{"compound": "TlGaSSe", "space_group": "P3m1", "system": "I substitutional on Se (next to 3 Ga), substitution level 1/8", "method": "vdW-DF-cx", "remark": "doubtful: it includes the strain energy of another functional's geometry", "substitution energy [eV]": 0.67}
{"compound": "NbMoCo4", "space_group": "F-43m", "system": "Sc substitutional on Nb, substitution level 1/4", "method": "DFT (PBEsol)", "substitution energy [eV]": -0.07}
{"compound": "Ba3P", "space_group": "P-31m", "system": "La substituting for Ba, 1 in 18", "method": "MACE-MPA-0 (machine-learned potential)", "substitution energy [eV]": 0.19}
{"compound": "GaAlN2", "space_group": "P3m1", "system": "Ge substitutional on Ga (site 2 of 2), substitution level 1/8", "method": "MACE-MPA-0 (machine-learned potential)", "substitution energy [eV]": 1.10}
{"compound": "ZnAl", "space_group": "R-3m", "system": "Pb substitutional on Al, substitution level 1/16", "method": "WC", "remark": "doubtful: it includes the strain energy of another functional's geometry", "substitution energy [eV]": 1.30}
{"compound": "ZnAl2O4", "space_group": "Cmcm", "system": "In substitutional on Zn, substitution level 1/6", "method": "MACE-MPA-0 (machine-learned potential)", "substitution energy [eV]": 0.73}
{"compound": "ZnS", "space_group": "R3m", "system": "P substitutional on S, doped at 1 in 16, biaxially strained by -1% in the (111) plane", "method": "MACE-MPA-0 (machine-learned potential)", "substitution energy [eV]": 1.62}
{"compound": "In3P2Sb", "space_group": "P3m1", "system": "S substitutional on Sb, substitution level 1/4", "method": "DFT (LDA)", "remark": "doubtful: it includes the strain energy of another functional's geometry", "substitution energy [eV]": -0.85}
{"compound": "CuPt-ordered InAlP2", "space_group": "R3m", "system": "Hg substituting for In, 1 in 7", "method": "PET-OMat-S (machine-learned potential)", "substitution energy [eV]": 1.31}
{"compound": "RuNiAgAl2", "space_group": "I4mm", "system": "Cd substituting for Ag, 1 in 5", "method": "PET-OMat-S (machine-learned potential)", "substitution energy [eV]": -0.03}
{"compound": "TiTaWN3", "space_group": "P3m1", "system": "O substitutional on N (next to 3 Ta and 3 W), substitution level 1/12", "method": "DFT (r2SCAN)", "substitution energy [eV]": -0.06}
{"compound": "WSeTe", "system": "Nb substituting for W in a sheet, 1 in 12", "method": "MACE-MPA-0+D3(BJ) (machine-learned potential)", "substitution energy [eV]": -1.34}